{"formula": "β-ZrF4(100) surface", "case": "top Zr atom (originally bonded to 6 F) carrying 3 C2H5 (the surface has 3 F fewer), surface unit cell of 1.54 nm²", "xc": "r²SCAN+rVV10", "q_Bader(Zr) [e]": 2.29, "total Bader charge on the ligands [e]": -1.37, "outward movement of the Zr atom [Å]": 0.76, "minimum Zr-surface bond length [Å]": 2.19, "CN of Zr to the surface (remaining bonds, excluding ligands)": 3}